r²SCAN+rVV10 with HSE06 band edges run on TiN(001)/Sr-terminated SrZrO3(010) (orthorhombic perovskite type) interface finished: n-SBH = 0.57 eV
hybrid DFT (HSE06) run on C in place of Ge at the interface of NiGe(001) on Ge(001), 1.03×10¹⁴ per cm² (remark: another sort of site lies lower; the Fermi level reaches a band edge; an idealized interface; the same calculation in r2SCAN failed its lab check) finished: barrier height for electrons (Φ_B,n) = 0.62 eV, Schottky barrier height to p-type material, φ_Bp = 0.12 eV
r²SCAN with HSE06 band edges run on TaMoN/β-Ga2O3(100) metal-semiconductor junction (remark: this method failed its lab check) finished: n-SBH = 0.35 eV, p-SBH = 3.84 eV
r²SCAN with hybrid band edges run on amorphous Y0.7Si0.3O1.65 on GaN (remark: a learned potential made the glass; this method failed a lab check: barrier for electrons) finished: conduction band offset (insulator relative to the semiconductor) = 2.27 eV
r²SCAN+rVV10 with HSE06 band edges run on Cmc21 MoP2(010) on R-3m KYS2(0001) (remark: this method failed a lab check: a barrier's change between two metals on one substrate) finished: n-SBH = 2.94 eV, p-SBH = 0.32 eV
r²SCAN+rVV10 with HSE06 band edges run on film of cubic Mo(111) on cubic CeO2(111) (remark: this method failed a lab check: a barrier's change between two metals on one substrate) finished: n-SBH = 0.74 eV, p-SBH = 2.74 eV
r²SCAN with HSE06 band edges run on PdGa5/SiGe(110) metal-semiconductor junction (remark: this method failed its lab check) finished: n-SBH = 0.89 eV, p-SBH = 0.15 eV
r²SCAN with HSE06 band edges run on Ta5Si3/Si(001) metal-semiconductor junction, with interfacial Al (remark: this method failed its lab check) finished: n-SBH = 0.45 eV, p-SBH = 0.67 eV